Simulation summary

Crystal; Symmetry; System; Method; Remark; Result
beta-RbCO2; -; F_O center (site 1 of 2), 1 in 16; DFT (PBEsol); -; "calculated widest band gap in the vicinity of the Fermi level 2.133 eV; calculated energy gap between occupied and unoccupied states 0.507 eV"
iron(II) fluoride; C2/m; (100) facet, 7.7 Å film; DFT (PBEsol); not the ground state; magnetic moment per atom 1.33 Bohr magnetons per atom